With LDA, we obtain for WMoSe$_{4}$ [Pm] (remark: doubtful: it includes the strain energy of another functional's geometry) a formation energy of -0.7 eV/atom.

With PBE, we obtain for Si$_{3}$CO$_{8}$ [C2] (remark: doubtful: it includes the strain energy of another functional's geometry) a formation energy of -2.2 eV/atom.